Crystal & Case & Functional & Result \\
\hline
initial complex formed between Ti(CH$_3$)Cl$_3$ and CH$_3$OH in the gas phase before protolytic cleavage to Ti(CH$_3$O)Cl$_3$ and CH$_4$ & spin-zero state & ωB97X-D3(BJ) & d(Ti–C) for the bond broken by the reaction 2.04 angstrom; Mayer bond order of the Ti–C bond broken in the reaction 1.19; d(H–O) for the bond broken by the reaction 0.97 angstrom; Mayer bond order of the H–O bond broken in the reaction 0.93; r(Ti–O) for the bond made in the reaction 2.22 angstrom; MBO of the Ti–O bond that forms in the reaction 0.30 \\
vapor-phase ligand metathesis of Ti(CH$_3$)Cl$_3$ with Al(C$_2$H$_5$)$_3$ giving Ti(C$_2$H$_5$)Cl$_3$ and Al(C$_2$H$_5$)$_2$(CH$_3$) & - & ωB97X-D3(BJ) & reacting Ti-C bond length in reactant 1 2.01 angstrom; first-reactant Mayer bond order for the Ti–C bond that undergoes reaction 1.20; Hirshfeld charge of Ti in the first reactant 0.45 e; length of the reacting Al–C bond in the second reactant 1.96 angstrom; Mayer bond order in reactant 2 of the Al–C bond involved in the reaction 1.03; net atomic charge of Al in the second reactant from Hirshfeld analysis 0.57 e \\
transition state of the gas-phase ligand exchange Ti(CH3)2Cp2 + Zn(C2H5)2 → Ti(C2H5)(CH3)Cp2 + Zn(C2H5)(CH3) & on the singlet potential energy surface & ωB97X-D3(BJ) & d(Ti–C) of the breaking bond 2.70 angstrom; Mayer bond order (MBO) of the Ti–C bond being broken 0.47; d(Zn–C) of the breaking bond 2.09 angstrom; Mayer bond order (MBO) of the Zn–C bond being broken 0.53; distance between the Ti and C atoms of the bond being made 2.62 angstrom; Mayer bond order of the forming Ti-C bond 0.49 \\